DFT results

At the DFT-HSE06 level, SnAlLiS4 (space group I-4) shows a mass per unit volume of 2.833 g/cm^3, an average nearest-neighbour interatomic distance of 2.307 Å, a cell parameter a of 5.713 Å, a lattice constant c of 10.09 Å and a mean bond length between the Li site and its 4 nearest neighbours of 2.470 Å.

According to PET-OMat-S (machine-learned potential), AuGeAs (space group R3m) has an elastic constant C44 of 13.68 GPa and a Poisson's ratio (Voigt–Reuss–Hill average) of 0.271.

At the MACE-MPA-0 (machine-learned potential) level, ZnCdBe2Te4 (space group P3m1) shows an average volume per atom of 27.9 Å3/atom.

At the DFT-PBEsol level, pyrite-type ZnO2 (+3% biaxial (001) strain at constant perpendicular cell length) (remark: without LO-TO splitting) shows a highest phonon wavenumber at q = 0 (without LO–TO splitting) of 841 cm^-1.

According to HISS+SOC, Cu4SSeTe2 (space group P3m1) has a calculated band-gap energy of 0.00 eV.

According to DFT (LDA), GeSc2STe3 (space group R3m) (remark: doubtful: it includes the strain energy of another functional's geometry) has a ΔEf of -1.05 eV per atom.

According to DFT-r2SCAN, kesterite ZnCu2GeTe4 (+0.5% (110) biaxial strain) has a lattice constant c of 12.05 Å, a mass per unit volume of 5.883 g/cm^3, an average nearest-neighbour interatomic distance of 2.584 Å, a minimum first-shell coordination distance d_min of Zn of 2.641 Å, a longest Zn–X distance (X = first-shell neighbor) of 2.646 Å and a strain component in the direction normal to (110) of -0.337 %. As measured, unstrained ZnCu2GeTe4 (stannite, I-42m) has a density of 6.067 g/cm³ (300 K, X-ray).

At the r2SCAN+rVV10 level, Heusler Co2MnGe (-1.5% (001) biaxial strain) shows an average volume per atom of 11.2 Å3/atom.

According to HISS+SOC, GaLa4PS2 (space group P2/m) has a calculated band-gap energy of 0.00 eV.

At the DFT-r2SCAN level, Hf3NbCN3 (space group Pmm2) shows an average volume per atom of 11.6 Å3/atom.

At the DFT-HSE06 level, AlPd2Y (space group P63/mmc) ([11-20], [1-100] shear strain component = +3.38%) shows a near-Fermi-level density of states (DOS, window half-width ≈ 0.2 eV) of 0.459 states/eV per atom, a strain energy of 0.999 meV/atom and a shear stress of 0.825 GPa.

According to DFT-HSE06, Au2ScInSi2 (space group P-6m2) (remark: without LO-TO splitting) has a highest phonon wavenumber at q = 0 (without LO–TO splitting) of 315 cm^-1.